[r2SCAN] orthorhombic Sc5W2C7 (space group Cmmm): worst-axis resistivity scaling figure of merit ρ_0 × λ = 107 ×10⁻¹⁶ Ω m²
[r2SCAN] orthorhombic MoAlB4 (space group Immm): worst-axis resistivity scaling figure of merit ρ_0 × λ = 14.9 ×10⁻¹⁶ Ω m²
[r2SCAN] AgAl7 (space group P-1): worst-axis resistivity scaling figure of merit ρ_0 × λ = 7.95 ×10⁻¹⁶ Ω m²
[r2SCAN] monoclinic HfZr2Ni2Pd2As4 (space group Pm): worst-axis resistivity scaling figure of merit ρ_0 × λ = 188 ×10⁻¹⁶ Ω m²